Sn5Ge7 [P3], substitutional P impurity at the Ge site (next to 1 Ge and 3 Sn), site fraction 1/21 / SCAN / N(E) within ~0.4 eV of E_F 0.188 states/eV per atom
Ba6PdAg5 [C2/m], neutral Ag-site vacancy (next to 4 Ag, 8 Ba and 2 Pd), 36-site supercell / HSEsol / N(E) within ~0.4 eV of E_F 0.701 states/eV per atom
MnAu2Ga [Fm-3m], Ge substituting for Ga, 1 in 8 / r²SCAN / N(E) within ~0.4 eV of E_F 0.339 states/eV per atom / spin polarisation near the Fermi level -22.08 % / maximum spin magnetic moment on a single atom 4.278 μB
TaSi2C3 [Cm], neutral Si-site vacancy (site 4 of 4), 36-site supercell / r²SCAN / N(E) within ~0.4 eV of E_F 0.154 states/eV per atom